HSE06 gives In on Hf's site next to interstitial H in monoclinic HfO2 (P21/c) (charge +1, spin 1/2, about C1 symmetry, nucleus: Hf with 7 O at 2.05 to 2.27 Å, 2.11 Å from the atom with the most spin) (remark: the isotropic part lacks core polarization) a principal ¹⁷⁷Hf hyperfine value (smallest in size) of -15.1 MHz, a principal ¹⁷⁷Hf hyperfine value (middle in size) of -15.7 MHz and a principal ¹⁷⁷Hf hyperfine value (largest in size) of -17.4 MHz.

HSE06 predicts that Y on Hf's site next to interstitial H in HfZrO4 (Pc) (polar orthorhombic phase, Hf and Zr in alternate (001) planes, charge +1, spin 1/2, about C1 symmetry, nucleus: Hf with 7 O at 2.07 to 2.16 Å and 1 H at 2.42 Å, 3.22 Å from the atom with the most spin) (remark: the isotropic part lacks core polarization) has a principal ¹⁷⁷Hf hyperfine value (smallest in size) of -5.17 MHz, a principal ¹⁷⁷Hf hyperfine value (middle in size) of -5.32 MHz and a principal ¹⁷⁷Hf hyperfine value (largest in size) of -5.75 MHz.